- gadolinium aluminate perovskite, point defect Ge_{Al}, 1 out of 8: SevenNet-l3i5 (machine-learned potential) substitutional energy 5.30 eV
- Sc2InS, (11-20) film, about 9 Å thick (on the ordered crystal's own axes), with O for the outermost S: HSEsol electronic DOS in a window of about ±0.2 eV centered on the Fermi energy 0.474 states/eV per atom